First-principles data

* amorphous phase of MgAl₂O₄, one Ne atom, min.-energy site, 1 cell, d(center–nearest atom) = 2.65 Å in pristine glass, min. contact d(Ne···O) = 2.70 Å: r2SCAN on r2SCAN+rVV10 geometries (remark: not checked against measurements; a learned potential made the glass) energy of solution from the gas phase (negative if energetically favourable) 0.10 eV
* amorphous phase of Sc₂O₃, one H2 molecule, min.-energy site, 1 cell, d(center–nearest atom) = 2.07 Å in pristine glass, min. contact d(H···O) = 1.84 Å: r2SCAN+rVV10 (remark: not checked against measurements; a learned potential made the glass; for the intact gas, which may also react with the glass) energy of solution from the gas phase (negative if energetically favourable) 0.48 eV, zero-point energy correction to the solution energy 0.22 eV
* AlTi₂N (space group P6₃/mmc), osmium interstitial (Osᵢ): optB86b-vdW on r2SCAN geometries (remark: not checked against measurements) E_sol(Os) vs. bulk Os 1.93 eV
* AlOs (space group Pm-3m), substitutional lithium on the osmium site (Li_{Os}), chemical potentials bounded by the elemental phases or spontaneous vacancy formation, competing compounds not considered: optB86b-vdW on r2SCAN geometries (remark: not checked against measurements) defect formation energy of dissolved Li, Os-rich chemical potentials, bulk Li reference 0.34 eV, defect formation energy of dissolved Li, Al-rich chemical potentials, bulk Li reference -0.39 eV
* IrAl (space group Pm-3m), I trapped at a vacancy of Ir, I next to 8 Al and 6 Ir, including the vacancy's formation, I taken from I2 gas, removed Ir referred to the pure element: r2SCAN+rVV10 on rescaled r2SCAN geometries (remark: not checked against measurements; the real crystal is probably full of vacancies, unlike this ideal one) E_sol (no ZPE) 8.46 eV, ZPE-corrected solution energy (ZPE from r2SCAN) 8.48 eV
* molybdenum monocarbide (space group P-6m2), substitutional sodium on the molybdenum site (Na_{Mo}), chemical potentials bounded by the elemental phases or spontaneous vacancy formation, competing compounds not considered: optB86b-vdW on r2SCAN geometries (remark: not checked against measurements) defect formation energy of dissolved Na, Mo-rich chemical potentials, bulk Na reference 5.81 eV, defect formation energy of dissolved Na, C-rich chemical potentials, bulk Na reference 5.36 eV
* zirconium diboride (space group P6/mmm), O bound to the Zr vacancy, O coordinated by 2 B, vacancy formation energy included, O referenced to O₂ gas and removed Zr to elemental Zr: DFT (r2SCAN) (remark: not checked against measurements) E_sol (no ZPE) 4.81 eV, solution energy E_sol including zero-point energy 4.86 eV
* Ta₅N₆ (space group P6₃/mcm), substitutional beryllium on the nitrogen site (Be_{N}): RPBE on r2SCAN geometries (remark: not checked against measurements) solution energy of Be relative to bulk Be and N₂ 2.67 eV
* an extra Sn atom in amorphous Si4O5N2, charge 0, mean over cells' lowest sites: DD-PBE0 on r2SCAN geometries (remark: not checked against measurements; a learned potential made the glass) E_sol (ref. free Sn atom) -1.65 eV
* amorphous ZrSiO4, one triplet O2 molecule, at one cell's lowest site, centred 2.66 Å from the nearest atom of the undisturbed glass, closest contact O to O 2.78 Å: r2SCAN+rVV10 (remark: not checked against measurements; a learned potential made the glass; bonds of the glass change; the search can miss sites where the gas takes an electron or reacts) energy of solution from the gas phase (negative if energetically favourable) -0.21 eV, zero-point energy correction to the solution energy 0.03 eV
* platinum dialuminide (space group Fm-3m), substitutional yttrium on the platinum site (Y_{Pt}): DFT (r2SCAN) (remark: not checked against measurements) solution energy of Y relative to bulk Y and bulk Pt 3.46 eV
* WSi2 (space group I4/mmm), Bi on Si's site: RPBE on r2SCAN geometries (remark: not checked against measurements; may not be converged with the cell's size) solution energy of Bi relative to bulk Bi and bulk Si 4.54 eV
* molybdenum disilicide (space group I4/mmm), substitutional osmium on the silicon site (Os_{Si}): RPBE on r2SCAN geometries (remark: not checked against measurements; may not be converged with the cell's size) solution energy of Os relative to bulk Os and bulk Si 3.77 eV
* trinickel silicide (space group Pm-3m), lithium interstitial (Liᵢ): PBEsol on r2SCAN geometries (remark: not checked against measurements) E_sol(Li) vs. bulk Li 3.62 eV
* interstitially incorporated Ti in amorphous Al₃O₃N, q = +3, EF = Eg/2 above the VBM, average of the lowest-energy sites of all cells: PBEsol on r2SCAN geometries (remark: not checked against measurements; a learned potential made the glass; the glass settled further in some cells) incorporation energy with respect to bulk Ti -0.17 eV, E_sol (ref. free Ti atom) -5.99 eV
* hafnium mononitride (space group Fm-3m), P bound to the N vacancy, P coordinated by 6 Hf, vacancy formation energy included, P referenced to P2 gas and removed N to elemental N: r2SCAN+rVV10 on rescaled r2SCAN geometries (remark: not checked against measurements) E_sol (no ZPE) 2.74 eV, ZPE-corrected solution energy (ZPE from r2SCAN) 2.81 eV
* titanium disilicide (space group Cmcm), substitutional gallium on the titanium site (Ga_{Ti}), chemical potentials bounded by the elemental phases or spontaneous vacancy formation, competing compounds not considered: DFT (r2SCAN) (remark: not checked against measurements) defect formation energy of dissolved Ga, Ti-rich chemical potentials, bulk Ga reference 4.72 eV, defect formation energy of dissolved Ga, Si-rich chemical potentials, bulk Ga reference 3.30 eV
* interstitially incorporated Ir in amorphous SrTiO₃, q = +2, EF = Eg/2 above the VBM, average of the lowest-energy sites of all cells: PBEsol on r2SCAN geometries (remark: not checked against measurements; a learned potential made the glass) incorporation energy with respect to bulk Ir 2.50 eV, E_sol (ref. free Ir atom) -5.87 eV
* amorphous As2Se3, one H2 molecule, at one cell's lowest site, centred 3 Å from the nearest atom of the undisturbed glass, closest contact H to Se 3.00 Å: r2SCAN+rVV10 (remark: not checked against measurements; a learned potential made the glass) energy of solution from the gas phase (negative if energetically favourable) -0.07 eV, zero-point energy correction to the solution energy 0.07 eV
* zirconium disilicide (space group Cmcm), substitutional tin on the silicon site (Sn_{Si}), lowest of the nonequivalent sites, elemental-reference or zero-vacancy-energy bounds for the rich limits, equilibrium with other compounds disregarded: optB86b-vdW on r2SCAN geometries (remark: not checked against measurements) defect formation energy of dissolved Sn, Zr-rich chemical potentials, bulk Sn reference -0.34 eV, defect formation energy of dissolved Sn, Si-rich chemical potentials, bulk Sn reference 0.67 eV
* AlSc (space group Pm-3m), substitutional bismuth on the scandium site (Bi_{Sc}), chemical potentials bounded by the elemental phases or spontaneous vacancy formation, competing compounds not considered: DFT (r2SCAN) (remark: not checked against measurements; may not be converged with the cell's size) defect formation energy of dissolved Bi, Sc-rich chemical potentials, bulk Bi reference 2.51 eV, defect formation energy of dissolved Bi, Al-rich chemical potentials, bulk Bi reference 1.52 eV
* pentatitanium trisilicide (space group P6₃/mcm), H bound to the Si vacancy, H coordinated by 3 Ti, vacancy formation energy included, H referenced to H₂ gas and removed Si to elemental Si: r2SCAN+rVV10 on rescaled r2SCAN geometries (remark: not checked against measurements) E_sol (no ZPE) 3.12 eV, ZPE-corrected solution energy (ZPE from r2SCAN) 3.18 eV
* tungsten mononitride (space group Pm-3m), sulfur interstitial (Sᵢ), lowest-energy site, S kicks out N and occupies its site, S coordinated by 4 W and 8 N, host N displaced off-lattice, S referenced to H₂S with H₂ as by-product: PBEsol on rescaled r2SCAN geometries (remark: not checked against measurements; the lowest interstitial has a host atom off its site, which may take a high barrier to reach; in the undisturbed crystal it would dissolve less, bind to vacancies more strongly and perhaps move faster) E_sol (no ZPE) 2.99 eV, ZPE-corrected solution energy (ZPE from r2SCAN) 2.93 eV
* interstitial Ni atom in fluorinated silicate glass (SiOF) containing 7% F, q = -1, EF = Eg/2 above the VBM, average of the lowest-energy sites of all cells: PBEsol on r2SCAN geometries (remark: not checked against measurements; the glass is a bond-switching model) incorporation energy with respect to bulk Ni 5.13 eV, E_sol (ref. free Ni atom) -0.33 eV
* an extra Mo atom in amorphous CaMgSi2O6, charge 0, mean over cells' lowest sites: DFT (r2SCAN) (remark: not checked against measurements; a learned potential made the glass) incorporation energy with respect to bulk Mo 3.53 eV, E_sol (ref. free Mo atom) -2.08 eV
* Nb (space group Im-3m), Cr on Nb's site: PBEsol on r2SCAN geometries (remark: not checked against measurements) E_sol(Cr) vs. bulk Cr 0.60 eV
* purple gold (space group Fm-3m), B bound to the Au vacancy, B with 8 Al neighbors, incl. vacancy formation, μ_B from α-B, μ_Au from elemental Au: PBEsol on rescaled r2SCAN geometries (remark: not checked against measurements) E_sol (no ZPE) 2.11 eV
* an extra Sb atom in amorphous Ta75Si25, relaxed from the largest voids, mean over sites: DFT (r2SCAN) (remark: not checked against measurements; a learned potential made the glass) incorporation energy with respect to bulk Sb 2.06 eV
* rhodium silicide (space group Pnma), substitutional rhenium on the rhodium site (Re_{Rh}), chemical potentials bounded by the elemental phases or spontaneous vacancy formation, competing compounds not considered: DFT (r2SCAN) (remark: not checked against measurements) defect formation energy of dissolved Re, Rh-rich chemical potentials, bulk Re reference 1.64 eV, defect formation energy of dissolved Re, Si-rich chemical potentials, bulk Re reference -0.05 eV
* interstitially incorporated Ru in amorphous TeO₂, q = +4, EF = Eg/2 above the VBM, average of the lowest-energy sites of all cells: PBEsol on r2SCAN geometries (remark: not checked against measurements; a learned potential made the glass) incorporation energy with respect to bulk Ru 2.16 eV, E_sol (ref. free Ru atom) -5.60 eV
* tantalum mononitride (space group P-6m2), Br bound to the Ta vacancy, Br coordinated by 6 N and 7 Ta, vacancy formation energy included, Br referenced to Br₂ gas and removed Ta to elemental Ta: DFT (r2SCAN) (remark: not checked against measurements) E_sol (no ZPE) 8.16 eV, solution energy E_sol including zero-point energy 8.19 eV
* dimolybdenum nitride (space group I4₁/amd), osmium interstitial (Osᵢ): RPBE on r2SCAN geometries (remark: not checked against measurements; the host's order may not be its lowest; the perfect host can distort, which makes this less sure; a lower, disordered structure isn't counted) E_sol(Os) vs. bulk Os 5.79 eV